Computed values

[DFT (PBEsol)] ZrO₂ in the tetragonal P42/nmc structure with Gd replacing 12.5% of the cations, charge-balanced by vacancies on 3.12% of the O sites, Zr₂₈Gd₄O₆₂ SQS supercell, one configuration, matched to the polar phase's (111) plane at 0% biaxial strain, own lowest-energy orientation (remark: not checked against measurements; the tetragonal cell is distorted, and is tetragonal only on average): ε_∞ (mean) = 5.40